DFT results

Sc4As3Te (Cmmm) | DFT (PBEsol) | bulk modulus: 87 GPa
Na4SrAs2 (R-3m) | MACE-MPA-0 (machine-learned potential) | bulk modulus: 31 GPa
CrMo2Co6Zn3 (Cmmm) | DFT (PBEsol) | bulk modulus: 225 GPa
YZrAs2 (R-3m) | DFT (PBEsol) | bulk modulus: 105 GPa
AgIn3P2Te2 (P-4m2) | DFT (PBEsol) | bulk modulus: 54 GPa
Bi2InSe4Cl (C2/m) | DFT (r2SCAN) (remark: doubtful: it relaxed to a cell whose proportions differ from the given one's by over 8%) | bulk modulus: 27 GPa
SrAuSb (P-6m2) | DFT (PBEsol) | bulk modulus: 55 GPa
HgAlSF (P3m1) | rVV10 | bulk modulus: 22 GPa
Pd3Ni3GeSi2 (P-6) | DFT (PBEsol) | bulk modulus: 202 GPa
Mn2FeZn (P4/mmm) | DFT (PBEsol) | bulk modulus: 187 GPa
CoCu5 (Cmmm) | PET-OMat-S (machine-learned potential) | bulk modulus: 149 GPa
ZnIn4As4S (R3m) | PET-OMat-S (machine-learned potential) | bulk modulus: 49 GPa